DFT results

Compound & Space group & System & Method & Remark & Result \\
\hline
product complex of the gas-phase protolysis Ni(CH2CHCH2)Cp + HBr → NiCpBr + CH3CHCH2 & - & singlet spin state & PW6B95-D3(BJ)//ωB97X-D3(BJ) & not checked against measurements & ΔH_298 with respect to the isolated reactants -111.6 kJ mol⁻¹ \\
the aqueous conversion of [Hg(C2H4NO2)(OH)(H2O)] (distorted seesaw, singlet, ligand bound by 1 amine N and 1 carboxyl O) to [Hg(C2H4NO2)(OH)(H2O)2] (seesaw, singlet, ligand bound by 1 amine N) & - & balanced by liquid water; ligand, in any protonation state: glycinate & ωB97M-V/SMD//B3LYP-D4 with no outer waters & not checked against measurements & change in standard Gibbs free energy at 25 °C 21.4 kJ mol⁻¹ \\
MoCp2Cl2 adsorbed on Mo(110) precovered with 9.1 CO per nm² & - & surface cell area 1.75 nm² & rev-vdW-DF2 & an adsorbed state may be short-lived & q_ads (Bader) 0.15 e; Δφ on adsorption -1.88 eV; highest unscaled harmonic adsorbate frequency ω_max 3205 1/cm \\
amorphous oxide with a metal composition of In:Ga:Zn = 1:2:1 & - & O atom (bonded to 1 In, 1 Ga and 1 Zn at 1.82 to 2.05 Å), defect-free quenched configuration #6 & HSE06 on r2SCAN geometries & such values missed their lab check; a learned potential made the glass & ¹⁷O quadrupolar coupling constant C_Q 5.14 MHz \\
beta-Si3N4 & - & C–Hf complex (CSi–HfSi), charge -3, spin 1/2, about C1 symmetry, nucleus: C with 2 N at 1.38 to 1.42 Å and 1 Si at 1.93 Å, part of the defect and with the most spin & r2SCAN on HSE06 geometries & in a test radical the isotropic part was over 25% off the all-electron value & ¹³C Fermi contact term a 123 MHz; b(¹³C) (where A∥ = a + 2b) 58.6 MHz \\
bare GaP(110) & - & neutral Si atom on P's site, 1.25 nm² surface cell & r2SCAN+rVV10 & this method missed its lab check & total-energy difference E_surface layer − E_6th layer -0.41 eV; subsurface segregation energy from layer 6 to layer 2, negative if favored -0.16 eV; ΔE_seg from layer 6 to layer 3, negative when the atom prefers layer 3 -0.08 eV; E(layer 4) − E(layer 6) -0.06 eV \\
Ta & Im-3m & random distribution of Ti on the Ta sublattice, defect-to-lattice-site ratio 25.0:100 & LDA on PBEsol geometries & - & Fermi-level DOS per atom 1.6 states/(eV atom) \\
interstitial H in amorphous In-Sn oxide (In:Sn = 5:1) & - & 155-atom sample no. 5 & HISS + transition-state theory with r2SCAN prefactors & a learned potential made the glass; the activation energy is too high, to judge by measurements on In-Ga-Zn oxides & common logarithm of the defect's diffusion coefficient in cm² s⁻¹, charge state +1, 100 °C -19.3; common logarithm of the defect's diffusion coefficient in cm² s⁻¹, charge state +1, 200 °C -15.4; common logarithm of the defect's diffusion coefficient in cm² s⁻¹, charge state +1, 300 °C -13.0; common logarithm of the defect's diffusion coefficient in cm² s⁻¹, charge state +1, 400 °C -11.3 \\
amorphous In-Ga-Zn oxide (In:Ga:Zn = 1:1:2) & - & In atom (bonded to 4 O; to 5 O without the defect; 2.14 Å from the defect) at an O vacancy holding one H (charge -1; as H on metal; the missing O was bonded to 2 In and 2 Zn; nearest metals Zn at 1.7 Å, Zn at 2.0 Å, In at 2.1 Å, In at 2.1 Å and In at 3.1 Å) & LAK on r2SCAN geometries & such values missed their lab check, which had only other elements; a learned potential made the glass; it may ionize in a larger cell; metals trap two of the electrons, and in HSE06 such forms are almost never as stable as charge +1 & ¹¹⁵In quadrupolar coupling constant C_Q -178 MHz \\
ZnO & - & Ce dopant on a Zn site (CeZn), +2 charge state, 1 × 10²⁰ defects per cm³, excluding scattering by free carriers, isotropic average & HSE06 (partly with r2SCAN force constants) + T-matrix and Boltzmann transport & the same calculation in r2SCAN missed its lab check on dopants that give free carriers; the defect's scattering is probably a little low & lattice thermal conductivity κL at 300 K including only the force-constant perturbation of the defect 28.5 W m-1 K-1 \\
amorphous In-Ga-Zn oxide (In:Ga:Zn = 1:4:1) & - & O atom (bonded to 1 In and 2 Ga; 3.46 Å from the defect) at an O vacancy (charge 0; the missing O was bonded to 1 In and 2 Ga; nearest metals Ga at 1.3 Å, In at 1.9 Å, Ga at 2.0 Å, Zn at 3.3 Å and Ga at 3.4 Å) & LAK on r2SCAN geometries & such values missed their lab check; a learned potential made the glass & ¹⁷O quadrupolar coupling constant C_Q 5.02 MHz \\
heterostructure of SiO2 on 4H-SiC with (11-20) substrate orientation & - & Si atom (bonded to 3 O at 1.61 to 1.63 Å and 1 Si at 2.49 Å; 1.4 Å from the defect's centre; 4.6 Å into the amorphous SiO2 from the interface) at an O vacancy (charge 0; 3.9 Å into the amorphous SiO2 from the interface) in a stack & PBEsol ΔSCF on HSE06 geometries & atoms' shifts narrowly missed their lab check; one small model of the interface; the frozen core made Si's shifts 12% too large in test molecules; includes this model's interface dipole & Si 2p binding energy minus its average over interior sites of the 4H-SiC without the defect 1.80 eV; initial-state contribution to the Si 2p core-level shift relative to the mean line position inside defect-free 4H-SiC 0.70 eV; final-state (FS) part of the silicon 2p photoemission line shift from the interior average of the 4H-SiC in the absence of the defect 1.10 eV \\
intralayer Fe interstitial in free-standing monolayer InSe & - & - & r2SCAN+rVV10 & its charges may be different centres; such values missed their lab check & double donor level (+2/+1) above Ev -0.33 eV; double donor level (+2/+1) below Ec 2.41 eV; CTL (+2/+1) w.r.t. vacuum -6.60 eV \\
aqueous [Al(C6H15NO3)(H2O)5]³⁺ & - & octahedral, singlet, ligand bound by 1 alcohol O, protonated at alcohol O ×2 and amine N; ligand, in any protonation state: triethanolamine & B3LYP-D4/C-PCM with no outer waters & - & O-H bond distance (most positive H) 0.972 Å; zero-point energy (ZPE) 933.1 kJ mol⁻¹; Al coordination number 6 \\
As vacancy decorated with 2 H near the interface of Al2O3 on an As-terminated GaAs(001) substrate & - & top interface Al2O3/GaAs(001) with As termination, no. 1, 0.7 Å on the GaAs side & hybrid DFT (HSE06) & one site in one model; a metastable level; this method missed its lab check & E(+1/0) − EV, with EV of GaAs 0.93 eV \\
CoSi2 & Fm-3m & interstitial Pd & DFT (r2SCAN) & not checked against measurements; it pushes an atom of Co off its site & heat of solution of Pd from bulk palladium -0.10 eV \\
alpha-quartz SiO2 & P3221 & F on O's site next to Mg on Si's site, net spin 1 μB at charge +2 and 0 μB at charge +1 & hybrid DFT (HSE06) & it has rearranged away from the named sites; from an extrapolated curve; such barriers missed their lab check, and real ones can be far lower & ΔEb for h⁺ capture (Marcus), initial charge state +1 0.17 eV \\
C replacing O, plus added H, near the interface of an amorphous SiO2 layer on amorphous InGaZnO4 & - & 6.7 Å into the a-InGaZnO4 from interface 2 & HISS & one site in one model; a metastable level in HSE06; includes a wider rearrangement of the stack; an unsure charge correction; the same calculation in HSE06 missed its lab check & thermodynamic transition level ε(+4/+3) relative to the valence band maximum of amorphous InGaZnO4 2.50 eV \\
α-Al2O3 & R-3c & Mg on Al's site, charge -1, C3 symmetry, atom: the defect's Mg, with 6 O as neighbours & HSE06 at r2SCAN's lattice & - & ωE (stiffest axis, all other atoms clamped) 447 1/cm \\
amorphous indium gallium oxide with an atomic In:Ga ratio of 1:2 & - & In atom (neighbours O at 2.04, 2.05, 2.08 and 2.13 Å; nearest metal Ga at 3.12 Å; 5.6 Å from the defect) at an O vacancy (charge +1; the missing O was bonded to 1 In and 2 Ga; nearest metals Ga at 2.0 Å, In at 2.0 Å, Ga at 2.5 Å, Ga at 3.0 Å and Ga at 3.4 Å) & DFT (r2SCAN) & not checked against measurements; a learned potential made the glass; this method's Ga and In couplings were 30 to 70% too small in two measured radicals; the isotropic part lacks core polarization; this form is never the stable one in HSE06 & isotropic hyperfine parameter a for In-115 89.4 MHz; ¹¹⁵In hyperfine coupling tensor principal component (smallest in magnitude) 87.8 MHz; A_mid(¹¹⁵In) (hyperfine principal value of intermediate magnitude) 88.2 MHz; largest-magnitude eigenvalue of the In-115 hyperfine matrix 92.4 MHz \\
Si(100)-(2×1), with one H on each dimer atom & - & band of the antisymmetric C-H stretch of CH3 bonded to C (4 modes per cell) at the reacting site after the step Si-H* + Hf(MeCp)2Me(OMe) → Si-Hf(MeCp)2(OMe)* + CH4, 1.2 nm² cell & rev-vdW-DF2 & the product may have lower forms & average interatomic distance in the bonds that stretch 1.102 Å \\
formation of CH3* and OH* from CH3OH* on rhodium (211) precovered with CO at an areal density of 9.4 × 10¹⁴ cm⁻² & - & surface cell area 1.07 nm² & harmonic transition-state theory on optB88-vdW//rev-vdW-DF2 & the same calculation in rev-vdW-DF2 missed its lab check on clean surfaces' barriers; the layer rearranges into a higher form than its reference, and a lower one may exist & log10 of the reverse reaction rate per site in s⁻¹ at unit coverages and 300 °C -1.5 \\
Pd2Si & P-62m & Na dopant on a Si site (NaSi), lowest-energy inequivalent site & optB86b-vdW on r2SCAN geometries & not checked against measurements & heat of solution of sodium (references: bulk Na and bulk Si) 1.95 eV \\
near-interface In vacancy at Al2O3 on In-terminated InP(001) & - & d = 3.5 Å from interface 1 on the InP side, upper InP (001) face with cation termination contacting Al2O3, 4×P coordination & hybrid DFT (HSE06) & one site in one model; shallow levels aren't counted; the defect moves or rebonds away from this site & sole stable charge state within the InP band gap 1 e \\
perovskite CaTiO3:C (1 C_Ti per 8 f.u.) & - & stress-free, space group P1, pseudocubic axes a ≤ b ≤ c & r2SCAN+rVV10 & not checked against measurements; the cell is polar, so this may be a frozen ferroelectric's response; includes local shifts around the defects & ionic polarisation using formal charges 27.5 μC/cm2 \\
amorphous indium zinc oxide with an atomic In:Zn ratio of 1:2 & - & O atom (bonded to 1 In and 3 Zn; 2.95 Å from the defect) at an O vacancy (charge +2; the missing O was bonded to 1 In and 3 Zn; nearest metals Zn at 1.8 Å, In at 2.5 Å, Zn at 2.5 Å, Zn at 2.6 Å and In at 3.3 Å) & HSE06 on r2SCAN geometries & such values missed their lab check; a learned potential made the glass; includes a lasting rearrangement of the glass; the sign means little, as η is near 1 & ¹⁷O quadrupolar coupling constant C_Q -2.09 MHz \\
Si–Si cleavage step in silicon wet etching by aqueous OH⁻ with N(CH3)4⁺ (cluster model SiHF2-SiH3) & - & associative mechanism, not the lowest pathway located, 3 additional explicit waters, preformed etchant complex at 1 mol/L & r2SCAN-D4/SMD//B3LYP-D4 & this method missed its lab check; rough, as a constrained structure stands in for a saddle & Gibbs free energy barrier at 25 °C (largest rise from the reactants or any preceding minimum) 51.0 kJ mol⁻¹ \\
aqueous conversion of [Ru(H2PO4)(OH)3(H2O)2] (octahedral, triplet, ligand bound by 1 phosphoryl O, protonated at phosphoryl O ×2) to [Ru(H2PO4)(OH)3(H2O)] (trigonal bipyramidal, singlet, ligand bound by 1 phosphoryl O, protonated at phosphoryl O ×2) & - & balanced by liquid water; ligand, in any protonation state: phosphate & PBE0-D3(BJ)/SMD//B3LYP-D4 with no outer waters & not checked against measurements & change in standard Gibbs free energy at 25 °C 3.5 kJ mol⁻¹ \\
polar orthorhombic (Pca21) ZrO2 with Ga on 3.12% of the cation sites and V on 3.12% of the cation sites & - & unstressed, disorder represented by a single Zr30GaVO64 quasirandom cell & r2SCAN+rVV10 & - & effective coordination number of Ga 5.0; average first-shell bond length of Ga 1.990 Å; effective coordination number of Zr 6.5; average first-shell bond length of Zr 2.137 Å; effective coordination number of V 4.8; average first-shell bond length of V 1.841 Å \\
clean AlN(10-10) & - & ordered monolayer of the carboxylic acid C9H18O2 (R-COOH → RCOO* + H*, R = octyl, H* on a surface anion), coverage 4.32 molecules nm⁻², 2 per surface cell & optB88-vdW on rev-vdW-DF2 geometries & not checked against measurements & energy of reaction per attached molecule starting from the unfunctionalised substrate and the gas (negative if downhill) -4.94 eV \\
GaAs & - & B–vacancy complex (BGa–VGa), charge 0, spin 3/2, about Cs symmetry, nucleus: As with 1 B at 2.13 Å and 2 Ga at 2.49 to 2.50 Å, with the most spin & r2SCAN on HSE06 geometries & the ground state is unsure; the isotropic part lacks core polarization; in a test radical the isotropic part was over 25% off the all-electron value & A_iso(⁷⁵As) 77.5 MHz; axial hyperfine interaction parameter b for ⁷⁵As (where A∥ = a + 2b) 58.4 MHz \\
bare A face of InP(111) reconstructed with 2×2 periodicity & - & reaction AsH3(g) → AsH2* + H* (dissociative adsorption; AsH2 goes to the In atom and H to the P atom) at two bonded surface atoms (bare In and bare P), 1.80 nm² surface cell & HSE06-D3(BJ)//r2SCAN+rVV10 & not checked against measurements & precursor-state adsorption energy before reaction (negative = bound) -0.50 eV; energy of reaction, from isolated reactants to product -1.00 eV \\